compound & space group & system & functional & remark & volume [Å³/atom] \\
\hline
SrCu₃ & R3̄m, rhombohedral & - & LDA & - & 18.6 \\
CaSn₂Te₃ & P3̄m1, trigonal & - & r²SCAN & - & 32.8 \\
LiYS₂ & P3̄m1, trigonal & - & WC & - & 20.0 \\
TaWTi & Amm2, orthorhombic & - & r²SCAN & - & 16.8 \\
MgInAl & Imma, orthorhombic & - & GGA-PBEsol & - & 22.1 \\
In₃Al₂P₂As₃ & R3m, rhombohedral & - & HSE06 & - & 25.1 \\
LaTiC & Pmmn, orthorhombic & - & GGA-PBEsol & - & 20.0 \\
LiIn₂AlCl₆ & Fm3̄m, cubic & - & SevenNet-0 (machine-learned potential) & - & 24.1 \\
RbBrF & I4/mmm, tetragonal & - & optB88-vdW & - & 26.5 \\
Cs₂Sr₂PBi & P4mm, tetragonal & ε_biax = -1.5% in the (100) plane & SevenNet-l3i5 (machine-learned potential) & - & 45.3 \\
Sc4TiVPd6 & C2/m & - & GGA-PBEsol & - & 16.6 \\
Zr₂CoNi & P2₁/m, monoclinic & ε_biax = -0.5% in the (001) plane & r²SCAN & - & 16.2 \\
Mg₄Si₃GeN₈ & P1, triclinic & - & GGA-PBEsol & - & 10.9 \\
HgZn4SSe4 & R3m & -0.5% biaxial strain in the (10-10) plane & MACE-MPA-0 (machine-learned potential) & - & 24.2 \\
Nb₃V₂ & Fmmm, orthorhombic & - & r²SCAN & doubtful: it relaxed to a cell whose proportions differ from the given one's by over 8% & 16.2 \\
ZnPbAsSb & Cc, monoclinic & - & HSE06 & - & 29.8 \\
HfAu4 & I4/m & +0.5% uniaxial strain along [001] & GGA-PBEsol & - & 17.4 \\
Rb2MgCdF6 & Fm-3m & +0.75% biaxial strain in the (001) plane & r²SCAN+SOC & - & 15.2 \\
Al₂SSe₂ & Imm2, orthorhombic & - & PBEsol+D4 & - & 22.8 \\
MgZn₃Zr₄Rh₄ & I4mm, tetragonal & - & r²SCAN & - & 16.7 \\
MgZn₂C₃N₆ & C2/m, monoclinic & - & GGA-PBEsol & doubtful: it relaxed to a cell whose proportions differ from the given one's by over 8% & 10.6 \\
GeSiO₄ & I4₁md, tetragonal & - & rigid-ion Morse (force field) & - & 8.9 \\
ZrAuAg₂ & I4/mmm, tetragonal & - & rSCAN & - & 18.2 \\
Ge3Si3C2 & Pmm2 & at 1.5 GPa & SevenNet-0 (machine-learned potential) & doubtful: it relaxed to a cell whose proportions differ from the given one's by over 8% & 15.6 \\